{"formula": "trigonal Te2 Zr1", "sg": "P-3m1", "xc": "vdW-DF", "remark": "without LO-TO splitting", "highest phonon wavenumber at q = 0 (without LO–TO splitting) [cm^-1]": 199}
{"formula": "KBa3Ru2O9", "sg": "P63/mmc", "xc": "PBE", "mean atomic volume [Å³/atom]": 17.0}